With PET-OMat-S (machine-learned potential), we obtain for cubic ZnO (zinc oxide) (F-43m) (biaxially strained by -0.5% in the (111) plane) a min. optical phonon freq. at Γ (imag. as negative) of 365.8 cm⁻¹. With PET-OMat-S (machine-learned potential), we obtain for trigonal Mg2ZnO3 (P-3m1) (biaxially strained by -1% in the (0001) plane) a min. optical phonon freq. at Γ (imag. as negative) of 134.6 cm⁻¹. With SevenNet-0 (machine-learned potential), we obtain for SrCaHf2O6 (P4/mmm) a min. optical phonon freq. at Γ (imag. as negative) of -129.5 cm⁻¹. With SevenNet-0 (machine-learned potential), we obtain for hexagonal CaHgOS (P63mc) (+1.6% biaxial strain in (0001), no Poisson relaxation) a min. optical phonon freq. at Γ (imag. as negative) of 25.73 cm⁻¹. Calculations on rhombohedral RuTiSi4 (R-3m) with MACE-MPA-0 (machine-learned potential) yield a min. optical phonon freq. at Γ (imag. as negative) of 111.4 cm⁻¹. With DFT-PBEsol, we obtain for a sheet of As2Se3 (arsenic triselenide) (-0.8% uniaxial strain along the shortest lattice vector) a min. optical phonon freq. at Γ (imag. as negative) of 22.54 cm⁻¹. With SevenNet-l3i5 (machine-learned potential), we obtain for CrCoNi2B4 (Pm) a min. optical phonon freq. at Γ (imag. as negative) of 133.3 cm⁻¹. Calculations on monoclinic PbSi5N8 (Pm) with PET-MAD-S 1.6 (machine-learned potential) yield a min. optical phonon freq. at Γ (imag. as negative) of 63.13 cm⁻¹. With DFT-r2SCAN, we obtain for SrAlSn (P63/mmc) a min. optical phonon freq. at Γ (imag. as negative) of 41.37 cm⁻¹. Calculations on rutile magnesium fluoride with DFT-PBE yield a min. optical phonon freq. at Γ (imag. as negative) of 88.59 cm⁻¹ and an average high-frequency dielectric constant of 1.971. As measured, it has an electronic permittivity of 1.9 (rutile). Calculations on RbLiTa2O6 (Pmm2) with DFT-PBEsol yield a min. optical phonon freq. at Γ (imag. as negative) of 76.50 cm⁻¹. With SevenNet-0 (machine-learned potential), we obtain for PbLa2Cu2O6 (I4/mmm) a min. optical phonon freq. at Γ (imag. as negative) of -30.17 cm⁻¹. With PET-OMat-S (machine-learned potential), we obtain for WC-type NbN (P-6m2) (-3.6% biaxial strain in the (10-10) plane) a min. optical phonon freq. at Γ (imag. as negative) of 559.2 cm⁻¹. With DFT-PBE, we obtain for β-lithium aluminide (uniaxially strained by +1% along [001]) a min. optical phonon freq. at Γ (imag. as negative) of 261.6 cm⁻¹. With PET-OMAD-S (machine-learned potential), we obtain for hexagonal CaMg14Ta (P-6m2) a min. optical phonon freq. at Γ (imag. as negative) of 69.27 cm⁻¹. Calculations on orthorhombic InAlN2 (Pmc21) (biaxially strained by +1.6% in the (001) plane) with DFT-PBE yield a min. optical phonon freq. at Γ (imag. as negative) of 94.65 cm⁻¹. Calculations on a sheet of InSe (indium monoselenide) with PET-MAD-S 1.6 (machine-learned potential) yield a min. optical phonon freq. at Γ (imag. as negative) of 33.59 cm⁻¹. With MACE-MPA-0 (machine-learned potential), we obtain for monoclinic Cs2AuCuO2 (C2/m) a min. optical phonon freq. at Γ (imag. as negative) of 37.38 cm⁻¹. With PET-OMat-S (machine-learned potential), we obtain for a sheet of WMoS2Te2 a min. optical phonon freq. at Γ (imag. as negative) of 92.34 cm⁻¹. With PET-OMat-S (machine-learned potential), we obtain for Ta5CrC6 (C2/m) a min. optical phonon freq. at Γ (imag. as negative) of -84.02 cm⁻¹. Calculations on cubic CuLi2Sb (Fm-3m) (at the lattice parameters of NaLi2Sb) with MACE-MPA-0 (machine-learned potential) yield a min. optical phonon freq. at Γ (imag. as negative) of -71.90 cm⁻¹. Calculations on Co3Au3Sn2 (R3m) with PET-OMat-S (machine-learned potential) yield a min. optical phonon freq. at Γ (imag. as negative) of 42.21 cm⁻¹. With PET-OMat-S (machine-learned potential), we obtain for tetragonal YAg2P2 (I4/mmm) (at the lattice parameters of YNi2P2) a min. optical phonon freq. at Γ (imag. as negative) of 55.52 cm⁻¹. With DFT-r2SCAN, we obtain for tetragonal LuNi2Ge2 (I4/mmm) a min. optical phonon freq. at Γ (imag. as negative) of 78.48 cm⁻¹.